Calculated properties

[LDA] C4H12Br4FeAs in F-43m, no. 216, at 1 GPa: conduction-band effective mass = 6.28 m₀
[r2SCAN+D3(BJ)] C4H6N2S2Sn in Pmmn, no. 59, at 1 GPa: conduction-band effective mass = 1.01 m₀
[OFR2] NaRbLa2O4 in P-6m2: conduction-band effective mass = 0.51 m₀
[r2SCAN+rVV10] CsLuCl2Br2 in R3m, no. 160, at 1 GPa (remark: doubtful): conduction-band effective mass = 1.64 m₀